DFT results

Compound & Symmetry & Case & Theory & Result \\
\hline
zirconium titanium nitride Zr$_3$TiN$_4$ & I4/mmm, #139 & neutral H interstitial, calculated in a cell of 32 atoms & PBEsol & DOS within ~0.4 eV of E$_F$ 0.373 states/eV per atom \\
Ti-Ni-Zn compound Ti$_2$Ni$_2$Zn$_3$ & R$\bar{3}$m, #166 & - & PBEsol & heat of formation -0.31 eV atom⁻¹ \\